Calculated properties

r2SCAN on r2SCAN+rVV10 geometries run on β-Si3N4(0001) with 6.0 OH and 6.0 NH per nm², N atom (in C8H25N4Zr; bonded to H, 2 C and Zr) of reacted Zr(NMe2)4 (turned into C8H25N4Zr (with H from the slab, on O)), coverage 0.67 per nm² (remark: the surface is metastable, as it has a lower form; other products may be lower) finished: ground-state q_Bader(N) = -1.21 e, N Bader charge (core-hole state, incl. hole charge) = -1.22 e, ΔN_Bader of the adsorbate (core-hole state minus ground state, overestimates charge transfer) = 0.08